DFT results

[HSE06] interstitial H in amorphous InGaZnO4 of low density (5.24 g/cm³), mean over 4 sites with 1 Ga + 1 Zn around the hydroxyl's O (remark: a learned potential made the glass; not checked against measurements): minimum single-hop proton migration barrier to another O, q = +1 = 0.43 eV
[HSE06] interstitial H in amorphous In-Sb oxide (In:Sb = 5:1), mean over sites (remark: a learned potential made the glass; not checked against measurements; in r2SCAN it would probably ionise first at some sites): minimum single-hop migration barrier of H among metal sites, q = -1 = 0.56 eV
[r2SCAN] H interstitial in an amorphous In-Nb mixed oxide (In:Nb = 5:1 by moles of metal), mean over sites (remark: a learned potential made the glass; not checked against measurements; only 4 of 12 sites gave a value; in r2SCAN it would probably ionise first at some sites): lowest Eb, metal-bound H → OH, single hop, charge -1 = 0.97 eV
[HSE06 (relaxed in HSE06)] single N2 molecule in an interstitial position in amorphous 1:1 In-Ga oxide, mean over sites beside voids (remark: a learned potential made the glass; not checked against measurements; a lower hop is often missed; one hop doesn't show how mobile it is): smallest site-to-site hopping barrier of N2 (one hop, charge 0) = 2.07 eV
[HISS] H-occupied O vacancy in amorphous Sn-Zn oxide with Sn:Zn = 1:1, mean over sites (remark: a learned potential made the glass; not checked against measurements; only 4 of 12 sites gave a value): minimum single-hop migration barrier of H among metal sites, q = +1 = 1.33 eV